Calculations on rhombohedral Rh3 S2 Tl2 in R-3m with r2SCAN yield a modulus of elasticity in shear of 45 GPa and a Young modulus of 115 GPa.

With r²SCAN+rVV10, we obtain for tetragonal Ag1 Cu2 Sb1 Te4 in I-42m a modulus of elasticity in shear of 18 GPa and a Young modulus of 48 GPa.

Calculations on infinite-layer SrCuO2 in P4/mmm with r2SCAN yield a modulus of elasticity in shear of 74 GPa and a Young modulus of 185 GPa.

Calculations on hexagonal N6 Ta5 in P63/mcm with r2SCAN yield a modulus of elasticity in shear of 179 GPa and a Young modulus of 449 GPa.